Task: estimate the r2SCAN on HSE06 geometries result for Mo on Ti's site in rutile TiO2 [P42/mnm] (charge 0, spin 1, about C2h symmetry, nucleus: Ti with 6 O at 1.89 to 2.00 Å, 2.97 Å from the atom with the most spin, mean of 2 alike) (remark: hardly checked against measurements for such a metal; in a test radical the isotropic part was over 25% off the all-electron value).
Answer: isotropic part of the ⁴⁷Ti hyperfine tensor -3.32 MHz and axial component of the ⁴⁷Ti hyperfine tensor, (A∥ − a_iso)/2 0.08 MHz